First-principles data

[HSEsol] CaKICl4 (space group Imma): calculated VBM–CBM gap = 3.56 eV
[DD-r²SCANH with spin-orbit coupling] silver magnesium indium telluride (AgMg2InTe4) (space group I-42m): calculated VBM–CBM gap = 2.20 eV
[HSE06] scandium aluminum oxide (Sc3Al5O12) (space group R3): calculated VBM–CBM gap = 6.92 eV
[r2SCAN] ruthenium arsenide (RuAs4) (space group P-1): calculated VBM–CBM gap = 0.63 eV
[HSE06] niobium nickel telluride (NbNiTe2) (space group Pmna): calculated VBM–CBM gap = 0.00 eV
[HSEsol] silicon carbide (space group Pbam): calculated VBM–CBM gap = 3.23 eV [expt.: SiC (3C): band gap 2.3 eV (indirect; same value listed for 0 K and room temperature)]
[HSE06+D3] strontium zinc telluride (SrZnTe2) (space group I-42d): calculated VBM–CBM gap = 1.75 eV
[DD-RSH-CAM with spin-orbit coupling] Sr3Ti2GeB6O18 (space group P-1): calculated VBM–CBM gap = 7.15 eV
[r2SCAN] mercury indium telluride (HgIn2Te4) (space group R3): calculated VBM–CBM gap = 1.19 eV [expt.: HgIn2Te4 (phase not stated): band gap 0.86 eV (298 K)]
[HSE06] monteponite (cadmium oxide): calculated VBM–CBM gap = 0.90 eV [expt.: band gap 0.84 eV (rocksalt, 300 K, indirect)]
[TASK] germanium nitride (space group I-43d): calculated VBM–CBM gap = 3.07 eV
[HSE06] gold scandium oxide (AuScO2) (space group R-3m): calculated VBM–CBM gap = 2.91 eV
[r2SCAN] AlGaAuCuTe4 (space group I-4): calculated VBM–CBM gap = 0.66 eV
[HSE06] AlTlMgGeAs4 (space group I-4): calculated VBM–CBM gap = 1.11 eV
[r2SCAN] SnSb4As3 (space group R3m): calculated VBM–CBM gap = 0.00 eV
[HSE06] sodium scandium sulfide (NaScS2) (space group R-3m): calculated VBM–CBM gap = 2.71 eV